Simulation summary

HSE06 hybrid DFT run on hexagonal La2O3 [P-3m1], Sr on La's site next to a vacancy of O, charge 0, spin 1/2, on the O site with 6 La at a mean 2.73 Å, about Cs symmetry, nucleus: La with 6 O at 2.30 to 2.76 Å, 3.93 Å from the atom with the most spin, mean of 2 alike (remark: the isotropic part lacks core polarization) finished: isotropic ¹³⁹La hyperfine coupling a = 146 MHz, axial ¹³⁹La hyperfine coupling b (A∥ = a + 2b) = 22.2 MHz